First-principles data

TASK run on rhombohedral InAl6P7 (R3m), +2% [11-20] uniaxial strain finished: mh* (harmonic average over directions) = 0.438 m₀
HSE run on tetragonal Tl2ZnF4 (I4/mmm), +2% isotropic strain within the (001) plane finished: onset energy of strong light absorption (abs. coeff. 10/μm) = 5.266 eV, R(589 nm) = 7.576 %, real refractive index (589 nm) = 1.760, k (589 nm) = 0.000, real refractive index (193 nm) = 1.896, k (193 nm) = 1.081
PBEsol+DMFT run on monoclinic Zr2PdSi2 (C2/m) finished: maximum PM-phase persistent d-shell moment = 0.014 μ_B, maximum equal-time d-shell moment = 0.780 μ_B, quasiparticle mass renormalisation = 1.004
EAM (force field) run on orthorhombic CoCu6 (Fmmm) (remark: doubtful: it relaxed to a cell whose proportions differ from the given one's by over 8%) finished: frequency of the lowest Γ-point optical mode (negative values denote imaginary frequencies) = -77.18 cm⁻¹
GFN1-xTB (tight binding) run on SnGe5 (Cm), at 2 GPa finished: V/N = 24.8 Å³ per atom
LAK run on tetragonal Y2BiO2 (I4/mmm) finished: electronic density of states near the Fermi level (within about 0.2 eV) = 0.114 states/eV per atom
r²SCAN run on BaPdSn3 (I4mm) finished: formation enthalpy = -0.68 eV per atom
r²SCAN run on orthorhombic RhCu5 (Cmmm) finished: compression modulus = 179 GPa